DFT results

| Formula | Space group | Theory | Remark | Result |
|---|---|---|---|---|
| AgPSe | Pnma | DFT-r2SCAN | has imaginary modes | frequency of the most unstable phonon mode -55 cm^-1 |
| Y2VO5 | P212121 | r2SCAN+U | has imaginary modes | frequency of the most unstable phonon mode -53 cm^-1; frequency of the highest phonon mode 794 cm^-1; frequency of the highest longitudinal optical (LO) mode at the Γ point 786 cm^-1 |
| Ag2CO3 | C2/c | DFT-r2SCAN | has imaginary modes | frequency of the most unstable phonon mode -27 cm^-1; frequency of the highest phonon mode 1512 cm^-1; frequency of the highest longitudinal optical (LO) mode at the Γ point 1512 cm^-1 |
| beta-SnS | - | r2SCAN+rVV10 | has imaginary modes | frequency of the most unstable phonon mode -94 cm^-1; frequency of the highest phonon mode 297 cm^-1; frequency of the highest longitudinal optical (LO) mode at the Γ point 295 cm^-1 |
| Ba3ZnTe2O9 | P-3m1 | DFT-r2SCAN | has imaginary modes | frequency of the most unstable phonon mode -692 cm^-1 |
| CaSnSiS4 | P21/m | r2SCAN+rVV10 | has imaginary modes | frequency of the most unstable phonon mode -74 cm^-1; frequency of the highest phonon mode 591 cm^-1; frequency of the highest longitudinal optical (LO) mode at the Γ point 591 cm^-1 |
| LiSrTa2O6(OH) | Ama2 | DFT-r2SCAN | has imaginary modes | frequency of the most unstable phonon mode -51 cm^-1; frequency of the highest phonon mode 3684 cm^-1; frequency of the highest longitudinal optical (LO) mode at the Γ point 3684 cm^-1 |
| AsPO4 | P21/m | r2SCAN+rVV10 | has imaginary modes | frequency of the most unstable phonon mode -72 cm^-1; frequency of the highest phonon mode 1230 cm^-1; frequency of the highest longitudinal optical (LO) mode at the Γ point 1230 cm^-1 |
| SrAl2O4 | Ama2 | DFT-r2SCAN | has imaginary modes | frequency of the most unstable phonon mode -22 cm^-1; frequency of the highest phonon mode 949 cm^-1; frequency of the highest longitudinal optical (LO) mode at the Γ point 949 cm^-1 |
| Na(N2H4)2(BH4) | Cc | DFT-r2SCAN | has imaginary modes | frequency of the most unstable phonon mode -69 cm^-1; frequency of the highest phonon mode 3502 cm^-1; frequency of the highest longitudinal optical (LO) mode at the Γ point 3502 cm^-1 |
| Sr2BiScO6 | Fm-3m | DFT-r2SCAN | has imaginary modes | frequency of the most unstable phonon mode -173 cm^-1; frequency of the highest phonon mode 781 cm^-1 |
| SrInGaF6 | P312 | DFT-r2SCAN | has imaginary modes | frequency of the most unstable phonon mode -39 cm^-1; frequency of the highest phonon mode 510 cm^-1; frequency of the highest longitudinal optical (LO) mode at the Γ point 505 cm^-1 |